Computed values

PBE run on ferroelectric LiNbO3 (space group R3c), neutral Li-on-Nb antisite, 40-atom cell finished: theoretical maximum bandgap in the neighbourhood of the Fermi energy = 2.623 eV, theoretical gap between the highest occupied and lowest unoccupied levels = 0.000 eV [expt.: undoped LiNbO3 (trigonal, R3c): band gap 4.2 eV (single crystal)]